{"formula": "bare β-Ga2O3(010)", "case": "surface Ga atom (bonded to 5 O; 1.7 Å below the adsorbate-free surface's top heavy atom) beside reacted SiCl4 (split into Cl2Si (on O) and 2 × Cl (on Ga)), coverage 0.73 per nm²", "xc": "PBEsol ΔSCF on r²SCAN+rVV10 geometries", "remark": "its lab check passed, but had no case like this; the surface is metastable, as it has a lower form; other products may be lower", "Ga 2p3/2 core-level shift with respect to the substrate line [eV]": 0.80}
{"formula": "VN(001)/P4mm-BaTiO3(001)/VN(001) capacitor under short-circuit boundary conditions", "case": "16 cation planes thick, ending in TiO2 below and BaO above, rock-salt VN strained to fit the film, abrupt single-domain model, at the top electrode", "xc": "RPBE on r²SCAN+rVV10 geometries", "remark": "the same calculation in r2SCAN+rVV10 missed its lab check; carriers spilled into the film in r2SCAN+rVV10, so barriers and fields reflect a pinned band edge, not the interface; includes any change in the interface's bonding", "switching-induced shift of the electron injection barrier (P away from minus toward the electrode) [eV]": -0.34}
{"formula": "bond cleavage in CH3CH2I* to yield C2H5* and I* on Rh(111) with an acetylacetonate adlayer of 1.9 ligands nm⁻²", "case": "1.57 nm² cell, acac: acetylacetonate", "xc": "harmonic transition-state theory on RPBE//rev-vdW-DF2", "remark": "any barrier to entering the layer is left out", "log10 of the reactive sticking coefficient at 300 °C, neglecting site blocking by the layer": -11.2}
{"formula": "FE Hf0.5Zr0.5O2(111) (Pca2_1) between (111)-oriented rhodium plates with no voltage across them", "case": "6 cation planes thick, ordered alloy, fcc Rh strained to fit the film, abrupt single-domain model, polarization counted from cubic fluorite, polarized from bottom to top, with one O vacancy just above cation plane 4 from the bottom (by its place in the cubic fluorite), on a site that is fourfold in the bulk, one per 45 Å², neutral cell", "xc": "LDA on r²SCAN+rVV10 geometries", "remark": "not checked against measurements", "uncorrected vacancy formation energy referenced to O2 at 0 K [eV]": 6.39}
{"formula": "cluster of 3 Mn atoms on adsorbate-free Si(100) in the p(2×2) buckled-dimer reconstruction", "case": "lowest form found, unreacted with the surface", "xc": "r²SCAN+rVV10", "remark": "this method missed its lab check; an atom lies within the surface; the flat form isn't level", "cluster binding energy per atom with respect to atoms in vacuum (> 0 if bound) [eV]": 3.14}
{"formula": "the reaction AlClI2* → AlClI* + I* on Al/Cu-terminated η2-CuAl(001) (axes b < c < a)", "xc": "rev-vdW-DF2", "remark": "this method missed its lab check", "barrier height from the adsorbed reactant to the transition state [eV]": 0.37, "ETS relative to the gas-phase reactant [eV]": -2.07}
{"formula": "ferroelectric o-phase (Pca21) ZrO2 (001) layer between two grounded Au (111) contacts", "case": "8 cation planes thick, fcc Au strained to fit the film, abrupt single-domain model, polarization counted from cubic fluorite", "xc": "LDA on r²SCAN+rVV10 geometries", "remark": "the same calculation in HSE06 missed its lab check; an electrode reconstructed", "n-type SBH (polarization away from the interface) [eV]": 2.33, "EC − EF at the interface that the polarisation points towards [eV]": 2.49, "φBp at the interface where P points from the electrode into the film [eV]": 1.53, "φBp at the interface where P points from the film into the electrode [eV]": 1.37}
{"formula": "dissociation of adsorbed SiH3Cl into adsorbed SiH3 and adsorbed Cl on Ni-terminated δ-Ni2Si(100), axes ordered b < a < c, at a CH2CHCH2 precoverage of 2.9 nm⁻²", "case": "1.05 nm² cell", "xc": "harmonic transition-state theory on r²SCAN+rVV10//rev-vdW-DF2", "remark": "the same calculation in rev-vdW-DF2 missed its lab check on clean surfaces' barriers; the barrier may be too high, as the path starts above the reactants' lowest state; the layer rearranges into a higher form than its reference, and a lower one may exist; the barrier may be too low, as DFT didn't follow the whole path", "log10 of the reactive sticking coefficient at 300 °C, neglecting site blocking by the layer": -1.6}
{"formula": "amorphous phase of In-Ga-Zn-O with 2:3:1 cation stoichiometry", "case": "O atom (bonded to 1 In and 2 Ga; 3.20 Å from the defect) at an O vacancy (charge 0; the missing O was bonded to 1 In and 2 Ga; nearest metals Ga at 1.6 Å, Ga at 1.6 Å, In at 2.3 Å, Ga at 3.5 Å and Ga at 3.8 Å)", "xc": "DFT (r2SCAN)", "remark": "not checked against measurements; a learned potential made the glass; with the core hole its sign may differ", "O 1s binding energy shift in the initial-state approximation, relative to the O mean in the pristine film [eV]": 0.23, "ΔEB(O 1s, initial state) with respect to the same site in the defect-free cell [eV]": -0.14}
{"formula": "the reaction SiH3CH3* → CH3* + SiH3* on Si-terminated C54-TiSi2(111) precovered with 8.8 Si per nm²", "case": "1.36 nm² cell", "xc": "harmonic transition-state theory on rev-vdW-DF2", "remark": "this method missed its lab check on clean surfaces' barriers", "log₁₀ of the forward rate constant kf (s⁻¹) at 200 °C": -5.4, "log₁₀ of the forward rate constant kf (s⁻¹) at 300 °C": -2.5, "log₁₀ of the forward rate constant kf (s⁻¹) at 400 °C": -0.4, "log10 of the reverse rate coefficient in s⁻¹ per surface site at 300 °C, for unit coverages of the reacting species": -7.1, "log10 of the probability of reaction per surface impingement from the gas at 300 °C": -14.8}
{"formula": "surface decomposition of SiClI* to SiI* + Cl* on the Si termination of Mo5Si3(110)", "xc": "RPBE//rev-vdW-DF2", "barrier height from the adsorbed reactant to the transition state [eV]": 0.82}
{"formula": "zircon-type ZrSiO4", "case": "nearest-neighbor H_i–V_O pair, charge -2, spin 1/2, about C1 symmetry, nucleus: Si with 3 O at 1.70 to 1.72 Å, 2.75 Å from the atom with the most spin", "xc": "DD-PBE0 on HSE06 geometries", "remark": "the isotropic part lacks core polarization", "Fermi-contact hyperfine coupling a for silicon-29 [MHz]": 60.9, "axial component b of the ²⁹Si hyperfine tensor (A∥ = a + 2b) [MHz]": -4.57}
{"formula": "(CH3)3CNH2* → (CH3)3CNH* + H* on Cp-precovered Mo(110) (2.3 Cp/nm²)", "case": "1.75 nm² cell", "xc": "rev-vdW-DF2", "remark": "this method missed its lab check on clean surfaces' barriers; any barrier to entering the layer is left out", "ETS relative to the gas-phase reactant [eV]": -0.33}
{"formula": "decomposition of chemisorbed or physisorbed PH3 to surface-bound PH2 and H on Co/Si-terminated CoSi2(110)", "xc": "optB88-vdW//rev-vdW-DF2", "remark": "not checked against measurements", "reaction energy with each species adsorbed separately [eV]": 0.00}
{"formula": "corundum (Al2O3)", "case": "nearest-neighbor C_O–C_O pair, charge 0, spin 1, about C1 symmetry, nucleus: Al with 3 O at 1.77 to 1.83 Å and 2 C at 1.94 to 1.98 Å, 1.94 Å from the atom with the most spin", "xc": "PBEsol on HSE06 geometries", "remark": "the isotropic part lacks core polarization", "²⁷Al Fermi contact coupling A_iso [MHz]": 11.2, "²⁷Al anisotropic hyperfine constant b (A∥ = a + 2b) [MHz]": 6.65}
{"formula": "isolated Zn adatom on Ni(111) at an A step (square microfacet)", "xc": "r²SCAN+rVV10", "remark": "this method missed its lab check on metal adatoms", "E_ads at the step foot (vs. free atom, negative = bound) [eV]": -2.531}